First-principles data

formula, case, functional, remark, "log10 of the reaction probability per collision from the gas (300 °C, if the layer doesn't block it)"
reaction Ru(CO)4* → Ru(CO)3* + CO* on Ru/Si-terminated CsCl-type RuSi(110) precovered with 6.2 CH3 per nm², surface cell area 0.97 nm², harmonic transition-state theory on optB88-vdW//rev-vdW-DF2, "the same calculation in rev-vdW-DF2 missed its lab check on clean surfaces' barriers; the surface itself rearranges; the layer rearranges into a higher form than its reference, and a lower one may exist; no saddle, as the path falls straight to the products; may be too fast, as any rise to the separated fragments isn't counted", 0.0
the reaction Rh(acac)3* → Rh(CH3C(O)CHC(CH2)O)(acac)2* + H* on Rh(211) precovered with 5.6 CO per nm², "1.78 nm² cell, acac: acetylacetonate", harmonic transition-state theory on rev-vdW-DF2, "this method missed its lab check on clean surfaces' barriers; any barrier to entering the layer is left out; may be too fast, as any rise to the separated fragments isn't counted", 0.0
"bond-breaking step HCOOH* → COOH* + H* on fluorine-precovered molybdenum (321), 10.8 F nm⁻²", surface cell area 1.11 nm², harmonic transition-state theory on optB88-vdW//rev-vdW-DF2, the same calculation in rev-vdW-DF2 missed its lab check on clean surfaces' barriers; any barrier to entering the layer is left out, -5.1
the reaction CH3OH* → CH2OH* + H* on Ru(0001) precovered with 2.9 PF3 per nm², 1.02 nm² cell, harmonic transition-state theory on optB88-vdW//rev-vdW-DF2, the same calculation in rev-vdW-DF2 missed its lab check on clean surfaces' barriers; any barrier to entering the layer is left out, -1.8